Simulation summary

Mo₂Nb₂Zr, thin film exposing the (001) face, ~9 Å thick, indexed on the ordered crystal's axes, outermost Mo replaced by Cr
functional: DFT-HSE06
magnetic moment: 0.60 μB per atom

β-tellurium monoiodide (C2/m), Bi replacing Te (BiTe) (5-fold site), 1 out of 12
functional: TM
total spin magnetic moment of the cell: 0.997 μB
maximum spin magnetic moment on a single atom: 0.249 μB

Ta₇W₅ (Cmmm), neutral Ta vacancy (VTa) (next to 7 Ta and 7 W), 24 atoms per supercell
functional: DFT-r2SCAN
remark: doubtful: the result may have an error that comes from the set-up or the analysis
mean radial shift ⟨Δr⟩ of the defect's first neighbours (negative if inward): -0.026 Å

In2Ga2STe3 (R3m), (11-20) surface, 6.2 Å film
functional: HISS
remark: doubtful: it includes the strain energy of another functional's geometry
surface energy σ: 0.14 J/m^2

CoCuLa₂O₆ (R-3)
functional: BEEF-vdW
maximum spin magnetic moment on a single atom: 0.792 μB

Li2AgAsSe4 (I-42m)
functional: DFT-r2SCAN
harmonic average of the effective mass of holes over crystal directions: 1.176 m₀
GH: 11.22 GPa
Hill Young's modulus EH: 30.33 GPa
C11: 47.67 GPa
C12: 32.83 GPa
C13: 28.78 GPa

beta-silver cadmium iodide (I-42m), (101) slab, d_slab = 17.0 Å
functional: TASK
theoretical minimum vertical band gap: 3.460 eV

PtRu₅ (P-62m), neutral Ru-on-Pt antisite (RuPt), 36 atoms per supercell
functional: DFT-PBEsol
N(E) within ~0.4 eV of EF: 0.884 states/eV per atom

Se₄TeZr (C2/m), atomically thin sheet, 1 ML
functional: r²SCAN+D3(BJ)
electron affinity χ: 4.69 eV

Ta₅Te₂ (I4/mmm), atomically thin sheet, N = 2 layers
functional: r²SCAN+D3(BJ)-ATM
cleavage energy: 0.46 J/m^2

Ba₂Se₃ (I4₁md), (110) slab, d_slab = 6.4 Å
functional: DFT-HSE06
theoretical band gap: 2.00 eV

Cl₂PRh (P3m1), atomically thin sheet, N = 3 layers
functional: rVV10
remark: doubtful
ionization potential (IP): 7.23 eV

AlB2-type hafnium diboride (P6/mmm), (11-20) slab, d_slab = 9.4 Å
functional: DFT-PBEsol
surface energy σ: 4.03 J/m^2

CuFe₂Ti₂Zr (I4mm)
functional: DFT-r2SCAN
N(E) within ~0.4 eV of EF: 0.656 states/eV per atom
ΔH_mix relative to Zr₃Fe₂Cu (P4/mmm) and Ti₃Fe₂Cu (P4/mmm): 35.39 meV per atom

Ag2CdSiSSe3 (Cm), (010) surface, 12.2 Å film
functional: DFT (LDA)
electron affinity χ: 4.89 eV

Ge₂N₈SiZr₃ (Imm2), neutral N vacancy (VN) (next to 1 Ge and 3 Zr), 28 atoms per supercell
functional: HISS
theoretical largest eigenvalue gap in the neighborhood of the Fermi level: 0.358 eV
theoretical energy gap between occupied and unoccupied states: 0.000 eV